InGaZnO4 (space group P2/m), Rh on Ga's site, with its cations ordered, net spin 1 μB at charge +1 and 2 μB at charge 0
functional: HSE06 hybrid DFT
remark: such values missed their lab check
E(q = +1, Req of q = 0) − E(q = +1, Req of q = +1): 1.11 eV
Huang–Rhys S of the final charge state +1 after a vertical transition at the geometry of charge state 0: 30
1D effective phonon energy ħΩ, charge +1, +1/0 CCD: 33 meV
E(q = 0, Req of q = +1) − E(q = 0, Req of q = 0): 1.22 eV
Huang–Rhys S of the final charge state 0 after a vertical transition at the geometry of charge state +1: 34
1D effective phonon energy ħΩ, charge 0, +1/0 CCD: 32 meV